Simulation summary

crystal; method; remark; migration energy [eV]
diffusion of the pair of substitutional W and a vacancy on Ni sites in bulk CsCl-type NiAl; RPBE; not checked against measurements; 2.33